DFT results

RPBE run on diffusion of the interstitial N along the (112)[1-10] symmetric tilt grain boundary in C11b MoSi2 (remark: not checked against measurements) finished: activation energy for migration along [1-10] = 0.54 eV, activation energy for migration along [11-1] = 0.99 eV, lowest-direction migration energy relative to bulk = -0.33 eV, migration barrier in the easiest direction minus the bulk's, plus the segregation energy = -1.53 eV
HSE06-D3(BJ)//r²SCAN+rVV10 run on OCH3-terminated α-cristobalite SiO2(101) at 4.9 OCH3 nm⁻², etch step (*O)3Si(OCH3) + HF(g) + H2O(g) → (*O)2SiF(OCH3) + *OH + H2O(g) (HF breaking the Si-O back bond, with H2O as the proton's relay), 1.63 nm² slab model finished: calculated gap between the highest occupied and lowest unoccupied levels of the thin slab before reaction, including surface states = 6.95 eV, E_HOMO (slab, before reaction, vs. vacuum) = -7.59 eV, LUMO level of the slab before the etch step (E_vac = 0) = -0.64 eV, calculated thin-slab band gap including surface states at the transition state = 6.63 eV
RPBE//rev-vdW-DF2 run on dissociation of adsorbed RhCl(CO)2 into adsorbed Rh(CO)2 and Cl on CH3-precovered Al/Rh-terminated RhAl(110) (5.9 CH3/nm²), lateral cell area: 1.01 nm² (remark: any barrier to entering the layer is left out; no saddle, as the path falls straight to the products) finished: highest energy on the proposed pathway, relative to the vapor-phase reactant = -0.69 eV
transition-state theory with Eckart tunneling on ωB97M-V//ωB97X-D3(BJ) run on protolytic elimination of CH3OH from Si(OCH3)3(OH) + H2O to form Si(OCH3)2(OH)2 in the gas phase (remark: this method missed its lab check on rates) finished: common logarithm of the limiting high-pressure reaction probability per collision at 100 °C = -17.4, common logarithm of the limiting high-pressure reaction probability per collision at 200 °C = -14.9, common logarithm of the limiting high-pressure reaction probability per collision at 300 °C = -13.3, common logarithm of the limiting high-pressure reaction probability per collision at 400 °C = -12.1